First-principles data

DFT-HSE06 gives the Ga2AlAs3 (11-20) surface [P3m1] (10.2 Å film) a computed band-gap energy of 1.45 eV.